First-principles data

[RPBE] CuGaPCl(11-20) surface (R3m, no. 160), thickness t = 7.7 Å (remark: doubtful: it includes the strain energy of another functional's geometry): surface energy = 0.27 J/m2
[r2SCAN meta-GGA] AgAlW2O8 (P2/c): mean distance from Al to its 6 nearest neighbours = 1.927 Å
[DFT (PBE)] TaNbAs2O10 (P4mm, no. 99): density = 5.171 g/cm³, mean distance to the nearest neighbour = 1.735 Å, lattice constant a = 6.794 Å, mean distance from Nb to its 5 nearest neighbours = 1.949 Å, mean distance from Ta to its 5 nearest neighbours = 1.969 Å
[PBEsol+D3(BJ)] CuZn2GaSe4 (R3m), Al substituting for Zn (site 1 of 2), under +1% of biaxial strain in the (0001) plane (on the ordered crystal's own axes), 25% Al: density of states within about 0.4 eV of the Fermi level = 0.299 states/eV per atom
[SevenNet-l3i5+D3(BJ) (machine-learned potential)] La2Ti2SiO9 (C2/m), neutral O vacancy (site 7 of 7), 28-atom cell, from the pure elements: defect formation energy = 5.77 eV
[r2SCAN meta-GGA] Na3SbSeS3 (R3m, no. 160), tin replacing antimony, 1/4 substitution: substitution energy = 0.47 eV
[DFT (PBE)] Sc3InAlN5 (I4mm), (110) surface, 8.9 Å film (remark: doubtful: it includes the strain energy of another functional's geometry): surface energy = 0.83 J/m2
[DFT (PBE)] CoNi4Si10 (I4/mmm), As substituting for Si (site 3 of 3), 10% As: density of states within about 0.4 eV of the Fermi level = 0.319 states/eV per atom
[DFT (PBEsol)] SnC (P63mc), (10-10) surface, 9.2 Å film, hydrogen-capped: electron affinity = 2.75 eV
[r2SCAN meta-GGA] Ni2GeSi(010) surface (P2_1/m, no. 11), thickness t = 6.8 Å: work function = 4.72 eV
[DFT (PBEsol)] Sc2In2AlGaN6 (Pm, no. 6) (remark: doubtful): mean electron mass = 0.44 m_e
[DFT (PBEsol)] Ag2CeYSe4 (C2/m), neutral Ag vacancy, 32-atom cell: net spin moment of the cell = 3 μB, largest spin moment on one atom = 0.782 μB
[HSE06@PBE] W3S5Te (Cm, no. 8), sheet, 1-layer: computed smallest direct gap = 2.347 eV
[PET-OMAD-S (machine-learned potential)] BaLi2GeS4(100) surface (I-42m, no. 121), thickness t = 10.0 Å: surface energy = 0.45 J/m2
[HSE03] tin(IV) pyrophosphate (P-1, no. 2): computed widest gap near the Fermi level = 5.484 eV, computed gap between filled and empty levels = 5.484 eV
[r2SCAN meta-GGA] potassium sulfide(111) surface (Fm-3m, no. 225), thickness t = 8.5 Å: ionization energy = 3.33 eV